formula, symmetry, theory, electron effective mass [m₀]
Tl2HSCl, P4mm, r2SCAN+SOC, 0.50